Calculated properties

formula; space group; system; method; γ_surf [J/m²]
TaSiAs (101) surface; P4/nmm; As-terminated, with Si beneath; DFT-r2SCAN; 1.93